Simulation summary

ScHf₂N₃ in P3̄m1 by PET-OMat-S (machine-learned potential) (remark: without LO-TO splitting) → highest zone-center phonon 510 cm-1